First-principles data

TaYSr$_2$O$_6$(10-1) slab (P2$_1$/c, No. 14), top layer O, then O and O by r²SCAN => surface energy per unit area 1.26 J m⁻²